Computed values

PBE0-D3(BJ) on r2SCAN+rVV10 geometries gives the reaction Si-N + NH3 → Si-NH2 + H-N of one molecule with one Si-N bond in amorphous Si3N4 (at one 1.74 Å bond picked as typical, with the attacked Si bonded to 4 N, and the leaving N to 3 Si at angles of 118° and 124° to the bond) (remark: barely checked against measurements; a learned potential made the glass; other bonds change too; probably about 0.2 eV too low, to judge by coupled cluster on molecules; the highest of 2 saddles; includes the molecule's move from another atom, where it may react more easily; the attacked bond doesn't fully break; a higher saddle may lie on the way) an E_act with respect to the molecule's most favorable state next to the bond of 1.40 eV. rev-vdW-DF2//r2SCAN+rVV10 predicts that the reaction Si-H* + SiMe3(NMe2) → Si-SiMe3* + HNMe2 (ligand exchange on a hydrogen-ended surface) on H-terminated Si(100)-(2×1) with one H per dimer atom (1.18 nm² surface cell) (remark: not checked against measurements) has an activation energy with respect to the adsorbed reactant of 1.15 eV, a relative energy of the transition state (zero = separated reactants) of 0.70 eV, a reverse barrier from the adsorbed products of 0.95 eV and an effective energy barrier including the desorption step (largest climb from any state to any later state) of 1.15 eV. HSE06-D3(BJ)//r2SCAN+rVV10 predicts that the reaction Si2H6(g) → SiH3* + SiH3* (dissociative adsorption; the two halves go to the two atoms of one dimer) at whichever two nearby dimer atoms give the lowest path (bare Ge and bare Ge) on bare Si(001)-2×1 capped with three atomic layers of Ge (2.36 nm² surface cell) (remark: r2SCAN+rVV10 missed its lab check on barriers) has an activation energy with respect to the adsorbed reactant of 1.06 eV, a relative energy of the transition state (zero = separated reactants) of 0.32 eV, an energy barrier of the reverse step of 2.44 eV and an overall barrier height, largest energy difference between any state and a later, higher one of 1.06 eV. optB88-vdW//r2SCAN+rVV10 gives the reaction O-H* + Ru(tmm)(CO)3 → O-Ru(CO)3(tmm·H)* (Ru(tmm)(CO)3 = tricarbonyl(trimethylenemethane)ruthenium) on a-SiO2 in the dried state (surface concentration of free OH: 1.4/nm²) with Si sites that are strained and exposed (1.45 nm² supercell) (remark: r2SCAN+rVV10 missed its lab check on barriers; a lower path may exist; one patch of a glass that a learned potential made; the saddle covers only part of the step; the saddle may be that of another motion; the slab has a lower form) an energy barrier with respect to the adsorbed state of 0.84 eV and a ΔETS (vs. separated reactants) of -0.05 eV.